wurtzite aluminium nitride (No. 186), C–vacancy complex (C_N–v_Al), ground-state structure at each charge state q | DD-r2SCAN (remark: the pair may not be bound; not checked against measurements) | lowest principal value of the elastic dipole (positive if it expands the crystal) (charge -3, Fermi level at the valence band top) -8.2 eV | middle principal value of the elastic dipole (positive if it expands the crystal) (charge -3, Fermi level at the valence band top) 23.7 eV | highest principal value of the elastic dipole (positive if it expands the crystal) (charge -3, Fermi level at the valence band top) 28.7 eV
MgO (magnesium monoxide) (No. 225), P at an interstitial site (P_i), in the energetically most favorable arrangement on its migration route | DFT (r2SCAN) (remark: a rival form or path lies close; not checked against measurements) | lowest principal value of the elastic dipole (positive if it expands the crystal) (charge +3, Fermi level at the valence band top) 28.1 eV | middle principal value of the elastic dipole (positive if it expands the crystal) (charge +3, Fermi level at the valence band top) 28.1 eV | highest principal value of the elastic dipole (positive if it expands the crystal) (charge +3, Fermi level at the valence band top) 41.6 eV
diamond-cubic germanium, N–O complex (N_Ge–O_i), ground-state structure at each charge state q | DD-r2SCAN | lowest principal value of the elastic dipole (positive if it expands the crystal) (charge 0) -11.3 eV | middle principal value of the elastic dipole (positive if it expands the crystal) (charge 0) -3.3 eV | highest principal value of the elastic dipole (positive if it expands the crystal) (charge 0) 7.1 eV
InGaZnO4 (indium gallium zinc oxide) (No. 10), Al–vacancy complex (Al_Zn–v_Zn), chemically ordered cations, lowest-energy relaxed structure in each charge state | DFT (r2SCAN) (remark: not checked against measurements) | lowest principal value of the elastic dipole (positive if it expands the crystal) (charge -1, Fermi level at the valence band top) -10.6 eV | middle principal value of the elastic dipole (positive if it expands the crystal) (charge -1, Fermi level at the valence band top) -6.7 eV | highest principal value of the elastic dipole (positive if it expands the crystal) (charge -1, Fermi level at the valence band top) -5.9 eV
o-hafnium(IV) oxide (No. 29), H at an interstitial site (H_i), ground-state structure at each charge state q | DFT (r2SCAN) (remark: not checked against measurements) | lowest principal value of the elastic dipole (positive if it expands the crystal) (charge +1, Fermi level at the valence band top) -1.8 eV | middle principal value of the elastic dipole (positive if it expands the crystal) (charge +1, Fermi level at the valence band top) 3.5 eV | highest principal value of the elastic dipole (positive if it expands the crystal) (charge +1, Fermi level at the valence band top) 5.1 eV
wurtzite gallium mononitride, As–B complex (As_N–B_Ga), ground-state structure at each charge state q | DFT (r2SCAN) (remark: not checked against measurements) | lowest principal value of the elastic dipole (positive if it expands the crystal) (charge 0) 3.1 eV | middle principal value of the elastic dipole (positive if it expands the crystal) (charge 0) 4.2 eV | highest principal value of the elastic dipole (positive if it expands the crystal) (charge 0) 9.7 eV
monoclinic gallium sesquioxide, N–N complex (N_O–N_O), ground-state structure at each charge state q | hybrid DFT (HSE06) (remark: not checked against measurements) | lowest principal value of the elastic dipole (positive if it expands the crystal) (charge +2, Fermi level at the valence band top) -1.7 eV | middle principal value of the elastic dipole (positive if it expands the crystal) (charge +2, Fermi level at the valence band top) 10.3 eV | highest principal value of the elastic dipole (positive if it expands the crystal) (charge +2, Fermi level at the valence band top) 15.6 eV
zinc-blende SiGe, Pd at the Si position (Pd_Si), alloy with ordered site occupancies, energetically preferred defect structure taken separately for each charge | hybrid DFT (HSE06) (remark: the spin is unsure; not checked against measurements) | lowest principal value of the elastic dipole (positive if it expands the crystal) (charge -1, Fermi level at the valence band top) -6.4 eV | middle principal value of the elastic dipole (positive if it expands the crystal) (charge -1, Fermi level at the valence band top) -1.1 eV | highest principal value of the elastic dipole (positive if it expands the crystal) (charge -1, Fermi level at the valence band top) 8.9 eV
monoclinic zirconium(IV) oxide, Al–F complex (Al_Zr–F_O), ground-state structure at each charge state q | DFT (r2SCAN) (remark: not checked against measurements) | lowest principal value of the elastic dipole (positive if it expands the crystal) (charge 0) -11.1 eV | middle principal value of the elastic dipole (positive if it expands the crystal) (charge 0) -5.1 eV | highest principal value of the elastic dipole (positive if it expands the crystal) (charge 0) 0.9 eV
corundum (aluminum(III) oxide), F–N complex (F_O–N_O), ground-state structure at each charge state q | DFT (r2SCAN) (remark: the pair may not be bound; not checked against measurements) | lowest principal value of the elastic dipole (positive if it expands the crystal) (charge +2, Fermi level at the valence band top) 3.6 eV | middle principal value of the elastic dipole (positive if it expands the crystal) (charge +2, Fermi level at the valence band top) 5.4 eV | highest principal value of the elastic dipole (positive if it expands the crystal) (charge +2, Fermi level at the valence band top) 20.8 eV
4H-carborundum (No. 186), F–P complex (F_C–P_C), ground-state structure at each charge state q | DFT (r2SCAN) (remark: not checked against measurements) | lowest principal value of the elastic dipole (positive if it expands the crystal) (charge +2, Fermi level at the valence band top) 9.1 eV | middle principal value of the elastic dipole (positive if it expands the crystal) (charge +2, Fermi level at the valence band top) 19.4 eV | highest principal value of the elastic dipole (positive if it expands the crystal) (charge +2, Fermi level at the valence band top) 37.1 eV
zircon-type ZrSiO4, missing Si atom (v_Si), ground-state structure at each charge state q | DFT (r2SCAN) (remark: a doubtful state; the supercell may bias an open shell's anisotropy; not checked against measurements) | lowest principal value of the elastic dipole (positive if it expands the crystal) (charge -1, Fermi level at the valence band top) -3.5 eV | middle principal value of the elastic dipole (positive if it expands the crystal) (charge -1, Fermi level at the valence band top) 6.7 eV | highest principal value of the elastic dipole (positive if it expands the crystal) (charge -1, Fermi level at the valence band top) 12.1 eV
cassiterite (tin(IV) oxide), Mg at the Sn position (Mg_Sn), ground-state structure at each charge state q | HSEsol (remark: not checked against measurements) | lowest principal value of the elastic dipole (positive if it expands the crystal) (charge -2, Fermi level at the valence band top) 0.4 eV | middle principal value of the elastic dipole (positive if it expands the crystal) (charge -2, Fermi level at the valence band top) 0.5 eV | highest principal value of the elastic dipole (positive if it expands the crystal) (charge -2, Fermi level at the valence band top) 5.0 eV
hcp cobalt metal (No. 194), substitutional Cr dopant (Cr_Co) | RPBE (remark: this method missed its lab check) | lowest principal value of the elastic dipole (positive if it expands the crystal) -0.8 eV | middle principal value of the elastic dipole (positive if it expands the crystal) 1.2 eV | highest principal value of the elastic dipole (positive if it expands the crystal) 1.2 eV
zinc-blende ZnS (No. 216), sulfur divacancy (v_S–v_S), ground-state structure at each charge state q | DD-r2SCAN (remark: not checked against measurements) | lowest principal value of the elastic dipole (positive if it expands the crystal) (charge -2, Fermi level at the valence band top) -26.2 eV | middle principal value of the elastic dipole (positive if it expands the crystal) (charge -2, Fermi level at the valence band top) -22.2 eV | highest principal value of the elastic dipole (positive if it expands the crystal) (charge -2, Fermi level at the valence band top) -16.3 eV
Cu2O (Pn-3m), interstitial In, in the lowest form on its migration path | DFT-PBEsol (remark: a rival form or path lies close; not checked against measurements) | lowest principal value of the elastic dipole (positive if it expands the crystal) (charge +1, Fermi level at the valence band top) 14.7 eV | middle principal value of the elastic dipole (positive if it expands the crystal) (charge +1, Fermi level at the valence band top) 16.4 eV | highest principal value of the elastic dipole (positive if it expands the crystal) (charge +1, Fermi level at the valence band top) 17.6 eV
bixbyite yttrium sesquioxide, B at an interstitial site (B_i), in the energetically most favorable arrangement on its migration route | DFT (r2SCAN) (remark: a rival form or path lies close; not checked against measurements) | lowest principal value of the elastic dipole (positive if it expands the crystal) (charge +3, Fermi level at the valence band top) 7.8 eV | middle principal value of the elastic dipole (positive if it expands the crystal) (charge +3, Fermi level at the valence band top) 11.4 eV | highest principal value of the elastic dipole (positive if it expands the crystal) (charge +3, Fermi level at the valence band top) 14.1 eV
diamond cubic elemental silicon (No. 227), As–Zn complex (As_Si–Zn_Si), ground-state structure at each charge state q | DD-r2SCAN | lowest principal value of the elastic dipole (positive if it expands the crystal) (charge 0) -2.3 eV | middle principal value of the elastic dipole (positive if it expands the crystal) (charge 0) 4.8 eV | highest principal value of the elastic dipole (positive if it expands the crystal) (charge 0) 4.8 eV
HfZrO4 (hafnium zirconate) (No. 7), F at the O position (F_O), alloy with ordered site occupancies, energetically preferred defect structure taken separately for each charge | hybrid DFT (HSE06) (remark: the supercell may bias an open shell's anisotropy; not checked against measurements) | lowest principal value of the elastic dipole (positive if it expands the crystal) (charge 0) 0.7 eV | middle principal value of the elastic dipole (positive if it expands the crystal) (charge 0) 3.2 eV | highest principal value of the elastic dipole (positive if it expands the crystal) (charge 0) 8.2 eV
B1 zirconium(III) nitride, C–vacancy complex (C_N–v_N), in the energetically most favorable arrangement on its migration route | DFT (r2SCAN) (remark: a rival form or path lies close; not checked against measurements) | lowest principal value of the elastic dipole (positive if it expands the crystal) 3.8 eV | middle principal value of the elastic dipole (positive if it expands the crystal) 3.8 eV | highest principal value of the elastic dipole (positive if it expands the crystal) 3.9 eV
wurtzite zinc monoxide (No. 186), N at an interstitial site (N_i), in the energetically most favorable arrangement on its migration route | hybrid DFT (HSE06) (remark: a rival form or path lies close; the supercell may bias an open shell's anisotropy; not checked against measurements) | lowest principal value of the elastic dipole (positive if it expands the crystal) (charge +1, Fermi level at the valence band top) 12.3 eV | middle principal value of the elastic dipole (positive if it expands the crystal) (charge +1, Fermi level at the valence band top) 13.0 eV | highest principal value of the elastic dipole (positive if it expands the crystal) (charge +1, Fermi level at the valence band top) 15.8 eV
BN (F-43m, no. 216), Cu incorporated on the B sublattice, lowest-energy configuration for each charge state | DFT (r2SCAN) (remark: not checked against measurements) | lowest principal value of the elastic dipole (positive if it expands the crystal) (charge -1, Fermi level at the valence band top) 17.7 eV | middle principal value of the elastic dipole (positive if it expands the crystal) (charge -1, Fermi level at the valence band top) 25.5 eV | highest principal value of the elastic dipole (positive if it expands the crystal) (charge -1, Fermi level at the valence band top) 25.5 eV
low quartz (silicon(IV) oxide), P at the Si position (P_Si), ground-state structure at each charge state q | hybrid DFT (HSE06) (remark: not checked against measurements) | lowest principal value of the elastic dipole (positive if it expands the crystal) (charge +1, Fermi level at the valence band top) -4.2 eV | middle principal value of the elastic dipole (positive if it expands the crystal) (charge +1, Fermi level at the valence band top) -2.2 eV | highest principal value of the elastic dipole (positive if it expands the crystal) (charge +1, Fermi level at the valence band top) -1.6 eV
rutile germanium(IV) oxide, germanium–oxygen divacancy (v_Ge–v_O), ground-state structure at each charge state q | DFT (r2SCAN) (remark: not checked against measurements) | lowest principal value of the elastic dipole (positive if it expands the crystal) (charge -2, Fermi level at the valence band top) 1.9 eV | middle principal value of the elastic dipole (positive if it expands the crystal) (charge -2, Fermi level at the valence band top) 7.3 eV | highest principal value of the elastic dipole (positive if it expands the crystal) (charge -2, Fermi level at the valence band top) 16.2 eV
beta-Si3N4 (P63/m), C on N's site next to interstitial O, in its lowest form at each charge | DD-r2SCAN (remark: the supercell may bias an open shell's anisotropy; not checked against measurements) | lowest principal value of the elastic dipole (positive if it expands the crystal) (charge 0) 4.9 eV | middle principal value of the elastic dipole (positive if it expands the crystal) (charge 0) 7.6 eV | highest principal value of the elastic dipole (positive if it expands the crystal) (charge 0) 12.2 eV
theta-CuAl2 (I4/mcm), Nb on Cu's site | DFT-PBEsol (remark: not checked against measurements) | lowest principal value of the elastic dipole (positive if it expands the crystal) 9.0 eV | middle principal value of the elastic dipole (positive if it expands the crystal) 9.0 eV | highest principal value of the elastic dipole (positive if it expands the crystal) 10.4 eV
MnP-type nickel monosilicide, Mo at the Ni position (Mo_Ni) | DFT-PBEsol (remark: not checked against measurements) | lowest principal value of the elastic dipole (positive if it expands the crystal) 6.0 eV | middle principal value of the elastic dipole (positive if it expands the crystal) 9.2 eV | highest principal value of the elastic dipole (positive if it expands the crystal) 11.8 eV
hcp elemental ruthenium (No. 194), C at an interstitial site (C_i), in the energetically most favorable arrangement on its migration route | DFT-PBEsol (remark: a rival form or path lies close; this method missed its lab check) | lowest principal value of the elastic dipole (positive if it expands the crystal) 16.2 eV | middle principal value of the elastic dipole (positive if it expands the crystal) 16.2 eV | highest principal value of the elastic dipole (positive if it expands the crystal) 18.2 eV